{"compound": "Ca2CoSbO6", "space_group": "P21/c", "method": "r²SCAN+U", "net moment [μB per atom]": 0.0}
{"compound": "V7S8", "space_group": "P3121", "method": "DFT (r2SCAN)", "net moment [μB per atom]": 0.1}
{"compound": "Nb3Fe", "space_group": "P21/m", "method": "DFT (r2SCAN)", "net moment [μB per atom]": 0.1}
{"compound": "Sc5Mg4Cu", "space_group": "P4/mmm", "method": "DFT (r2SCAN)", "net moment [μB per atom]": 0.1}
{"compound": "Y5Ga2", "space_group": "C2/c", "method": "DFT (r2SCAN)", "net moment [μB per atom]": 0.4}
{"compound": "Sc2FeRu5Si2", "space_group": "P4/mbm", "method": "DFT (r2SCAN)", "net moment [μB per atom]": 0.0}
{"compound": "V7S12", "space_group": "C2/m", "method": "r²SCAN+rVV10", "net moment [μB per atom]": 0.0}
{"compound": "Fe3Ta2S8", "space_group": "Pbam", "method": "DFT (r2SCAN)", "net moment [μB per atom]": 0.5}
{"compound": "Mo3Mn8Si8", "space_group": "Pnma", "method": "DFT (r2SCAN)", "net moment [μB per atom]": 0.0}
{"compound": "NbVB4", "space_group": "Immm", "method": "DFT (r2SCAN)", "net moment [μB per atom]": 0.0}
{"compound": "VFe3Ni12", "space_group": "P4/mmm", "method": "DFT (r2SCAN)", "net moment [μB per atom]": 0.0}
{"compound": "MgMn5O7F", "space_group": "R3m", "method": "r²SCAN+U", "net moment [μB per atom]": 0.0}
{"compound": "VF3", "space_group": "P21/c", "method": "r²SCAN+U", "net moment [μB per atom]": 0.5}
{"compound": "Ti5Mo", "space_group": "P4/mmm", "method": "DFT (r2SCAN)", "net moment [μB per atom]": 0.0}
{"compound": "La3RuBi", "space_group": "Pm", "method": "r²SCAN+rVV10", "net moment [μB per atom]": 0.0}
{"compound": "EuAgW2O8", "space_group": "C2/m", "method": "DFT (r2SCAN)", "net moment [μB per atom]": 0.5}
{"compound": "TlPbMnBr5", "space_group": "C2/c", "method": "r²SCAN+U+rVV10", "net moment [μB per atom]": 0.0}
{"compound": "Hf2Co2Pt2ZnAl", "space_group": "P-4m2", "method": "DFT (r2SCAN)", "net moment [μB per atom]": 0.0}
{"compound": "MnGaB", "space_group": "Cmmm", "method": "DFT (r2SCAN)", "net moment [μB per atom]": 0.0}
{"compound": "K4MnRu4(CO3)8·8H2O", "space_group": "P-1", "method": "r²SCAN+U+rVV10", "net moment [μB per atom]": 0.2}
{"compound": "Hf2Co2In", "space_group": "P4/mbm", "method": "DFT (r2SCAN)", "net moment [μB per atom]": 0.0}
{"compound": "HfV2Se6", "space_group": "C2/m", "method": "r²SCAN+rVV10", "net moment [μB per atom]": 0.2}
{"compound": "La6SnGe", "space_group": "P4/mmm", "method": "DFT (r2SCAN)", "net moment [μB per atom]": 0.1}
{"compound": "Fe2P3S", "space_group": "Pm", "method": "DFT (r2SCAN)", "net moment [μB per atom]": 0.1}
{"compound": "Fe2Ni8Al", "space_group": "C2/m", "method": "DFT (r2SCAN)", "net moment [μB per atom]": 0.9}
{"compound": "Rb2NbF6", "space_group": "P-3m1", "method": "DFT (r2SCAN)", "net moment [μB per atom]": 0.0}
{"compound": "Fe5RhAl6", "space_group": "Cmmm", "method": "DFT (r2SCAN)", "net moment [μB per atom]": 0.0}
{"compound": "TiVW", "space_group": "P4/nmm", "method": "DFT (r2SCAN)", "net moment [μB per atom]": 0.0}
{"compound": "Co2Pt", "space_group": "I41/amd", "method": "DFT (r2SCAN)", "net moment [μB per atom]": 1.4}
{"compound": "Cu2Sn2Cl7", "space_group": "C2/m", "method": "r²SCAN+rVV10", "net moment [μB per atom]": 0.0}
{"compound": "tantalum ditelluride", "space_group": "P63/mmc", "method": "r²SCAN+rVV10", "net moment [μB per atom]": 0.0}
{"compound": "ZrVAt6", "space_group": "P-31m", "method": "r²SCAN+rVV10", "net moment [μB per atom]": 0.0}